DFT results

Task: estimate the DFT-PBEsol result for a neutral Zn self-interstitial in ordered ZnSe₀.₂₅Te₀.₇₅ (P4̄3m, cubic) (32-atom supercell, elemental reference states).
Answer: formation energy 2.12 eV

Q: What does N12 give for a neutral Pt-on-Fe antisite (site 3 of 3) in Fe14CoPt (Pm-3m) (32-atom cell, from the pure elements) (remark: doubtful: it includes the strain energy of another functional's geometry)?
A: The formation energy is -0.37 eV.